Computed values

formula, case, method, Nb-F separation at the saddle point (bond formed in the reaction) [Å], lower bound on the imaginary-mode wavenumber of the transition state [cm^-1]
Nb(110) with 3.3 F per nm² on its terrace, "etch step *NbF + *F → NbF2(g) (the Nb is an adatom, and takes F from the terrace), 1.23 nm² cell", r²SCAN+rVV10, 2.60, 122